{"formula": "gallium zinc oxide (amorphous, 1 Ga per 1 Zn)", "case": "O atom (neighbours Ga at 1.82 Å (which has 4 O), Ga at 1.93 Å (5 O), Zn at 1.97 Å (4 O)), quenched structure 6, no defects, broadening of 1 eV, energy axis shifted so the ZnO peak matches experiment", "xc": "LAK with a full core hole on r2SCAN geometries", "remark": "such values missed their lab check; a learned potential made the glass", "photon energy at which the O K-edge absorption cross section first reaches 0.25 Mb [eV]": 532.25, "O K-edge XAS centroid (528–548 eV) [eV]": 538.89, "O K-edge NEXAFS peak position (1st of 4) [eV]": 534.2, "position of the 2nd of 4 oxygen K-edge absorption peaks [eV]": 536.1, "energy of the 3rd of 4 peaks in the O K-edge XAS spectrum [eV]": 538.6, "location of the 4th of 4 maxima in the O K-edge absorption cross-section [eV]": 543.0}
{"formula": "amorphous InGaZnO_x (In/Ga/Zn molar ratio 1/4/1)", "case": "O atom (neighbours Ga at 1.79 Å (which has 4 O), Ga at 1.84 Å (5 O), Ga at 2.08 Å (6 O)), quenched structure 1, no defects, broadening of 1 eV, energy axis shifted so the ZnO peak matches experiment", "xc": "r2SCAN with half a core hole", "remark": "such values missed their lab check; a learned potential made the glass", "photon energy at which the O K-edge absorption cross section first reaches 0.25 Mb [eV]": 532.89, "O K-edge XAS centroid (528–548 eV) [eV]": 539.48, "O K-edge NEXAFS peak position (1st of 3) [eV]": 535.3, "position of the 2nd of 3 oxygen K-edge absorption peaks [eV]": 539.1, "energy of the 3rd of 3 peaks in the O K-edge XAS spectrum [eV]": 543.7}
{"formula": "amorphous InGaZnO4 (cooled at 270 K/ps)", "case": "O atom (neighbours Ga at 1.80 Å (which has 4 O), Zn at 1.93 Å (4 O), In at 2.25 Å (6 O)), defect-free, quenched sample 4, 1 eV broadening, energy scale calibrated to ZnO's measured peak", "xc": "r2SCAN with a full core hole", "remark": "such values missed their lab check; a learned potential made the glass", "photon energy at which the O K-edge absorption cross section first reaches 0.25 Mb [eV]": 531.34, "O K-edge XAS centroid (528–548 eV) [eV]": 538.61, "O K-edge NEXAFS peak position (1st of 3) [eV]": 533.0, "position of the 2nd of 3 oxygen K-edge absorption peaks [eV]": 537.6, "energy of the 3rd of 3 peaks in the O K-edge XAS spectrum [eV]": 542.9}
{"formula": "amorphous InGaZnO_x (In/Ga/Zn molar ratio 2/1/3)", "case": "O atom (neighbours Ga at 1.84 Å (which has 4 O), Zn at 1.87 Å (4 O), In at 2.19 Å (6 O); 2.65 Å from the defect) at an O vacancy (charge +2; the missing O was bonded to 2 In and 1 Zn; nearest metals In at 2.3 Å, In at 2.5 Å, Zn at 2.8 Å, Ga at 2.9 Å and Ga at 3.0 Å), 1 eV broadening, energies calibrated against the measured ZnO peak", "xc": "r2SCAN with a full core hole", "remark": "such values missed their lab check; a learned potential made the glass", "photon energy at which the O K-edge absorption cross section first reaches 0.25 Mb [eV]": 531.99, "O K-edge XAS centroid (528–548 eV) [eV]": 538.52, "O K-edge NEXAFS peak position (1st of 2) [eV]": 534.2, "position of the 2nd of 2 oxygen K-edge absorption peaks [eV]": 545.1}
{"formula": "amorphous In-Ga oxide (In:Ga = 1:5)", "case": "O atom (neighbours Ga at 1.87 Å (which has 4 O), Ga at 2.06 Å (5 O), In at 2.12 Å (6 O)), defect-free, quenched sample 4, 1 eV broadening, energy scale calibrated to ZnO's measured peak", "xc": "r2SCAN with a full core hole", "remark": "such values missed their lab check; a learned potential made the glass", "photon energy at which the O K-edge absorption cross section first reaches 0.25 Mb [eV]": 531.85, "O K-edge XAS centroid (528–548 eV) [eV]": 538.54, "O K-edge NEXAFS peak position (1st of 3) [eV]": 533.8, "position of the 2nd of 3 oxygen K-edge absorption peaks [eV]": 537.9, "energy of the 3rd of 3 peaks in the O K-edge XAS spectrum [eV]": 540.4}
{"formula": "amorphous InGaZnO_x (In/Ga/Zn molar ratio 1/2/1)", "case": "O atom (neighbours Ga at 1.84 Å (which has 4 O), Ga at 1.88 Å (5 O), Zn at 2.03 Å (4 O)), quenched structure 5, no defects, broadening of 1 eV, energy axis shifted so the ZnO peak matches experiment", "xc": "r2SCAN with half a core hole", "remark": "such values missed their lab check; a learned potential made the glass", "photon energy at which the O K-edge absorption cross section first reaches 0.25 Mb [eV]": 532.55, "O K-edge XAS centroid (528–548 eV) [eV]": 538.95, "O K-edge NEXAFS peak position (1st of 2) [eV]": 536.4, "position of the 2nd of 2 oxygen K-edge absorption peaks [eV]": 544.7}
{"formula": "amorphous InGaZnO_x (In/Ga/Zn molar ratio 5/1/6)", "case": "O atom (of a hydroxyl; neighbours Zn at 1.96 Å (which has 4 O), Zn at 1.99 Å (4 O), In at 2.18 Å (4 O); H at 1.008 Å; 1.01 Å from the defect) at interstitial H (charge +1; as a hydroxyl; nearest metals Zn at 2.4 Å, Zn at 2.4 Å, In at 2.6 Å, Ga at 2.7 Å and In at 2.9 Å), 1 eV broadening, energies calibrated against the measured ZnO peak", "xc": "r2SCAN with half a core hole", "remark": "such values missed their lab check; a learned potential made the glass", "photon energy at which the O K-edge absorption cross section first reaches 0.25 Mb [eV]": 533.85, "O K-edge XAS centroid (528–548 eV) [eV]": 540.36, "O K-edge NEXAFS peak position (1st of 2) [eV]": 538.5, "position of the 2nd of 2 oxygen K-edge absorption peaks [eV]": 541.5}
{"formula": "indium gallium oxide (amorphous, 2 In per 1 Ga)", "case": "O atom (neighbours Ga at 1.89 Å (which has 4 O), Ga at 1.95 Å (5 O), In at 2.11 Å (6 O)), quenched structure 8, no defects, broadening of 1 eV, energy axis shifted so the ZnO peak matches experiment", "xc": "r2SCAN with half a core hole", "remark": "such values missed their lab check; a learned potential made the glass", "photon energy at which the O K-edge absorption cross section first reaches 0.25 Mb [eV]": 532.91, "O K-edge XAS centroid (528–548 eV) [eV]": 538.86, "O K-edge NEXAFS peak position (1st of 2) [eV]": 538.4, "position of the 2nd of 2 oxygen K-edge absorption peaks [eV]": 546.0}
{"formula": "indium gallium oxide (amorphous, 1 In per 1 Ga)", "case": "O atom (neighbours Ga at 1.85 Å (which has 4 O), Ga at 1.88 Å (5 O), In at 2.21 Å (5 O); 3.9 Å from the defect) at an O vacancy (charge +2; the missing O was bonded to 2 In and 1 Ga; nearest metals In at 2.1 Å, In at 2.7 Å, Ga at 3.0 Å, Ga at 3.0 Å and Ga at 3.2 Å), 1 eV broadening, energies calibrated against the measured ZnO peak", "xc": "r2SCAN with half a core hole", "remark": "such values missed their lab check; a learned potential made the glass; includes a lasting rearrangement of the glass", "photon energy at which the O K-edge absorption cross section first reaches 0.25 Mb [eV]": 532.19, "O K-edge XAS centroid (528–548 eV) [eV]": 539.14, "O K-edge NEXAFS peak position (1st of 2) [eV]": 534.8, "position of the 2nd of 2 oxygen K-edge absorption peaks [eV]": 539.7}
{"formula": "amorphous InGaZnO_x (In/Ga/Zn molar ratio 1/3/6)", "case": "O atom (neighbours Zn at 1.89 Å (which has 4 O), Zn at 1.90 Å (4 O), Zn at 2.05 Å (4 O), Zn at 2.05 Å (4 O)), quenched structure 7, no defects, broadening of 1 eV, energy axis shifted so the ZnO peak matches experiment", "xc": "r2SCAN with a full core hole", "remark": "such values missed their lab check; a learned potential made the glass", "photon energy at which the O K-edge absorption cross section first reaches 0.25 Mb [eV]": 532.07, "O K-edge XAS centroid (528–548 eV) [eV]": 538.98, "O K-edge NEXAFS peak position (1st of 3) [eV]": 534.0, "position of the 2nd of 3 oxygen K-edge absorption peaks [eV]": 536.7, "energy of the 3rd of 3 peaks in the O K-edge XAS spectrum [eV]": 543.6}
{"formula": "amorphous Ga-Zn oxide (Ga:Zn = 1:2)", "case": "O atom (of a hydroxyl; neighbours Ga at 1.92 Å (which has 4 O), Zn at 2.01 Å (4 O), Zn at 2.28 Å (5 O); H at 1.025 Å; 1.02 Å from the defect) at interstitial H (charge +1; as a hydroxyl; nearest metals Ga at 2.2 Å, Ga at 2.4 Å, Zn at 2.5 Å, Zn at 2.7 Å and Zn at 2.9 Å), 1 eV broadening, energy scale calibrated to ZnO's measured peak", "xc": "LAK with a full core hole on r2SCAN geometries", "remark": "such values missed their lab check; a learned potential made the glass", "photon energy at which the O K-edge absorption cross section first reaches 0.25 Mb [eV]": 533.81, "O K-edge XAS centroid (528–548 eV) [eV]": 539.81, "E_peak of the O K-edge absorption (single peak) [eV]": 539.1}
{"formula": "indium zinc oxide (amorphous, 5 In per 1 Zn)", "case": "O atom (neighbours In at 2.07 Å (which has 5 O), In at 2.08 Å (5 O), In at 2.08 Å (6 O)), quenched structure 6, no defects, broadening of 1 eV, energy axis shifted so the ZnO peak matches experiment", "xc": "LAK with a full core hole on r2SCAN geometries", "remark": "such values missed their lab check; a learned potential made the glass", "photon energy at which the O K-edge absorption cross section first reaches 0.25 Mb [eV]": 531.28, "O K-edge XAS centroid (528–548 eV) [eV]": 538.57, "O K-edge NEXAFS peak position (1st of 4) [eV]": 533.1, "position of the 2nd of 4 oxygen K-edge absorption peaks [eV]": 537.5, "energy of the 3rd of 4 peaks in the O K-edge XAS spectrum [eV]": 539.9, "location of the 4th of 4 maxima in the O K-edge absorption cross-section [eV]": 546.9}
{"formula": "gallium zinc oxide (amorphous, 1 Ga per 5 Zn)", "case": "O atom (neighbours Ga at 1.90 Å (which has 4 O), Zn at 2.00 Å (4 O), Zn at 2.03 Å (4 O), Zn at 2.12 Å (4 O)), quenched structure 5, no defects, broadening of 1 eV, energy axis shifted so the ZnO peak matches experiment", "xc": "r2SCAN with a full core hole", "remark": "such values missed their lab check; a learned potential made the glass", "photon energy at which the O K-edge absorption cross section first reaches 0.25 Mb [eV]": 532.61, "O K-edge XAS centroid (528–548 eV) [eV]": 538.60, "O K-edge NEXAFS peak position (1st of 2) [eV]": 534.3, "position of the 2nd of 2 oxygen K-edge absorption peaks [eV]": 544.7}
{"formula": "indium zinc oxide (amorphous, 1 In per 2 Zn)", "case": "O atom (neighbours Zn at 1.95 Å (which has 4 O), Zn at 1.96 Å (4 O), Zn at 2.01 Å (4 O), In at 2.28 Å (7 O)), quenched structure 3, no defects, broadening of 1 eV, energy axis shifted so the ZnO peak matches experiment", "xc": "r2SCAN with a full core hole", "remark": "such values missed their lab check; a learned potential made the glass", "photon energy at which the O K-edge absorption cross section first reaches 0.25 Mb [eV]": 531.75, "O K-edge XAS centroid (528–548 eV) [eV]": 538.50, "O K-edge NEXAFS peak position (1st of 3) [eV]": 534.0, "position of the 2nd of 3 oxygen K-edge absorption peaks [eV]": 538.1, "energy of the 3rd of 3 peaks in the O K-edge XAS spectrum [eV]": 543.7}
{"formula": "gallium zinc oxide (amorphous, 5 Ga per 1 Zn)", "case": "O atom (neighbours Ga at 1.86 Å (which has 4 O), Ga at 1.86 Å (4 O), Ga at 1.90 Å (4 O)), quenched structure 7, no defects, broadening of 1 eV, energy axis shifted so the ZnO peak matches experiment", "xc": "r2SCAN with a full core hole", "remark": "such values missed their lab check; a learned potential made the glass", "photon energy at which the O K-edge absorption cross section first reaches 0.25 Mb [eV]": 533.21, "O K-edge XAS centroid (528–548 eV) [eV]": 538.78, "O K-edge NEXAFS peak position (1st of 2) [eV]": 535.2, "position of the 2nd of 2 oxygen K-edge absorption peaks [eV]": 537.5}
{"formula": "indium zinc oxide (amorphous, 2 In per 1 Zn)", "case": "O atom (neighbours In at 2.07 Å (which has 5 O), In at 2.13 Å (5 O), In at 2.17 Å (5 O), In at 2.42 Å (6 O); 3.99 Å from the defect) at an O vacancy (charge +2; the missing O was bonded to 2 In and 1 Zn; nearest metals Zn at 1.5 Å, In at 2.1 Å, Zn at 2.7 Å, In at 2.9 Å and Zn at 3.1 Å), 1 eV broadening, energies calibrated against the measured ZnO peak", "xc": "LAK with a full core hole on r2SCAN geometries", "remark": "such values missed their lab check; a learned potential made the glass", "photon energy at which the O K-edge absorption cross section first reaches 0.25 Mb [eV]": 531.13, "O K-edge XAS centroid (528–548 eV) [eV]": 538.38, "O K-edge NEXAFS peak position (1st of 3) [eV]": 532.3, "position of the 2nd of 3 oxygen K-edge absorption peaks [eV]": 537.0, "energy of the 3rd of 3 peaks in the O K-edge XAS spectrum [eV]": 545.9}
{"formula": "indium gallium oxide (amorphous, 1 In per 2 Ga)", "case": "O atom (neighbours Ga at 1.86 Å (which has 4 O), Ga at 1.95 Å (5 O), In at 2.13 Å (6 O)), quenched structure 3, no defects, broadening of 1 eV, energy axis shifted so the ZnO peak matches experiment", "xc": "r2SCAN with a full core hole", "remark": "such values missed their lab check; a learned potential made the glass", "photon energy at which the O K-edge absorption cross section first reaches 0.25 Mb [eV]": 532.04, "O K-edge XAS centroid (528–548 eV) [eV]": 539.08, "O K-edge NEXAFS peak position (1st of 5) [eV]": 533.7, "position of the 2nd of 5 oxygen K-edge absorption peaks [eV]": 536.9, "energy of the 3rd of 5 peaks in the O K-edge XAS spectrum [eV]": 541.0, "location of the 4th of 5 maxima in the O K-edge absorption cross-section [eV]": 544.5}
{"formula": "indium zinc oxide (amorphous, 1 In per 5 Zn)", "case": "O atom (neighbours Zn at 1.98 Å (which has 4 O), Zn at 1.98 Å (4 O), In at 2.18 Å (6 O), In at 2.18 Å (6 O)), quenched structure 3, no defects, broadening of 1 eV, energy axis shifted so the ZnO peak matches experiment", "xc": "r2SCAN with half a core hole", "remark": "such values missed their lab check; a learned potential made the glass", "photon energy at which the O K-edge absorption cross section first reaches 0.25 Mb [eV]": 531.86, "O K-edge XAS centroid (528–548 eV) [eV]": 538.69, "O K-edge NEXAFS peak position (1st of 3) [eV]": 533.8, "position of the 2nd of 3 oxygen K-edge absorption peaks [eV]": 537.1, "energy of the 3rd of 3 peaks in the O K-edge XAS spectrum [eV]": 539.3}
{"formula": "indium zinc oxide (amorphous, 1 In per 3 Zn)", "case": "O atom (neighbours Zn at 1.97 Å (which has 5 O), Zn at 2.01 Å (4 O), Zn at 2.07 Å (4 O), In at 2.17 Å (6 O)), quenched structure 7, no defects, broadening of 1 eV, energy axis shifted so the ZnO peak matches experiment", "xc": "r2SCAN with a full core hole", "remark": "such values missed their lab check; a learned potential made the glass", "photon energy at which the O K-edge absorption cross section first reaches 0.25 Mb [eV]": 531.60, "O K-edge XAS centroid (528–548 eV) [eV]": 538.51, "O K-edge NEXAFS peak position (1st of 3) [eV]": 533.6, "position of the 2nd of 3 oxygen K-edge absorption peaks [eV]": 535.8, "energy of the 3rd of 3 peaks in the O K-edge XAS spectrum [eV]": 539.7}
{"formula": "amorphous In-Ga-Zn oxide (In:Ga:Zn = 1:3:2)", "case": "O atom (neighbours In at 2.05 Å (which has 5 O), In at 2.08 Å (5 O), Zn at 2.22 Å (5 O)), defect-free, quenched sample 7, 1 eV broadening, energy scale calibrated to ZnO's measured peak", "xc": "LAK with a full core hole on r2SCAN geometries", "remark": "such values missed their lab check; a learned potential made the glass", "photon energy at which the O K-edge absorption cross section first reaches 0.25 Mb [eV]": 530.24, "O K-edge XAS centroid (528–548 eV) [eV]": 537.91, "O K-edge NEXAFS peak position (1st of 3) [eV]": 531.7, "position of the 2nd of 3 oxygen K-edge absorption peaks [eV]": 536.9, "energy of the 3rd of 3 peaks in the O K-edge XAS spectrum [eV]": 542.1}
{"formula": "In2O3 in the amorphous state", "case": "O atom (neighbours In at 2.10 Å (which has 5 O), In at 2.16 Å (6 O), In at 2.19 Å (6 O)), quenched structure 2 without defects, reorganized into a lower-energy form, spectrum broadened by 1 eV, energy scale aligned using the measured ZnO peak", "xc": "r2SCAN with half a core hole", "remark": "such values missed their lab check; a learned potential made the glass", "photon energy at which the O K-edge absorption cross section first reaches 0.25 Mb [eV]": 530.61, "O K-edge XAS centroid (528–548 eV) [eV]": 538.17, "O K-edge NEXAFS peak position (1st of 2) [eV]": 533.1, "position of the 2nd of 2 oxygen K-edge absorption peaks [eV]": 536.8}
{"formula": "amorphous InGaZnO_x (In/Ga/Zn molar ratio 1/1/2)", "case": "O atom (neighbours Zn at 1.88 Å (which has 4 O), Zn at 1.98 Å (4 O), Zn at 2.01 Å (4 O), In at 2.27 Å (5 O)), quenched structure 7, no defects, broadening of 1 eV, energy axis shifted so the ZnO peak matches experiment", "xc": "r2SCAN with half a core hole", "remark": "such values missed their lab check; a learned potential made the glass", "photon energy at which the O K-edge absorption cross section first reaches 0.25 Mb [eV]": 531.55, "O K-edge XAS centroid (528–548 eV) [eV]": 538.94, "O K-edge NEXAFS peak position (1st of 5) [eV]": 533.3, "position of the 2nd of 5 oxygen K-edge absorption peaks [eV]": 535.8, "energy of the 3rd of 5 peaks in the O K-edge XAS spectrum [eV]": 540.2, "location of the 4th of 5 maxima in the O K-edge absorption cross-section [eV]": 542.7}
{"formula": "amorphous In-Ga-Zn oxide (In:Ga:Zn = 10:1:1)", "case": "O atom (neighbours In at 2.13 Å (which has 4 O), In at 2.21 Å (5 O), In at 2.38 Å (6 O), In at 2.40 Å (5 O); 2.5 Å from the defect) at an O vacancy (charge +2; the missing O was bonded to 4 In; nearest metals In at 2.3 Å, In at 2.5 Å, In at 2.5 Å, In at 3.1 Å and In at 3.6 Å), 1 eV broadening, energy scale calibrated to ZnO's measured peak", "xc": "LAK with a full core hole on r2SCAN geometries", "remark": "such values missed their lab check; a learned potential made the glass", "photon energy at which the O K-edge absorption cross section first reaches 0.25 Mb [eV]": 530.94, "O K-edge XAS centroid (528–548 eV) [eV]": 537.64, "O K-edge NEXAFS peak position (1st of 3) [eV]": 532.0, "position of the 2nd of 3 oxygen K-edge absorption peaks [eV]": 534.9, "energy of the 3rd of 3 peaks in the O K-edge XAS spectrum [eV]": 538.4}
{"formula": "amorphous InGaZnO_x (In/Ga/Zn molar ratio 4/1/1)", "case": "O atom (neighbours Ga at 1.89 Å (which has 4 O), Ga at 1.89 Å (4 O), In at 2.27 Å (5 O), In at 2.28 Å (6 O); 2.49 Å from the defect) at an O vacancy (charge +2; the missing O was bonded to 3 In and 1 Ga; nearest metals Ga at 2.3 Å, In at 2.6 Å, In at 2.6 Å, In at 2.6 Å and Zn at 2.7 Å), 1 eV broadening, energies calibrated against the measured ZnO peak", "xc": "r2SCAN with a full core hole", "remark": "such values missed their lab check; a learned potential made the glass", "photon energy at which the O K-edge absorption cross section first reaches 0.25 Mb [eV]": 532.61, "O K-edge XAS centroid (528–548 eV) [eV]": 538.62, "O K-edge NEXAFS peak position (1st of 2) [eV]": 535.0, "position of the 2nd of 2 oxygen K-edge absorption peaks [eV]": 538.9}
{"formula": "amorphous InGaZnO_x (In/Ga/Zn molar ratio 2/1/1)", "case": "O atom (neighbours Zn at 2.07 Å (which has 4 O), In at 2.15 Å (5 O), In at 2.26 Å (5 O), In at 2.35 Å (6 O)), quenched structure 5, no defects, broadening of 1 eV, energy axis shifted so the ZnO peak matches experiment", "xc": "LAK with a full core hole on r2SCAN geometries", "remark": "such values missed their lab check; a learned potential made the glass", "photon energy at which the O K-edge absorption cross section first reaches 0.25 Mb [eV]": 531.23, "O K-edge XAS centroid (528–548 eV) [eV]": 537.82, "O K-edge NEXAFS peak position (1st of 2) [eV]": 533.3, "position of the 2nd of 2 oxygen K-edge absorption peaks [eV]": 537.7}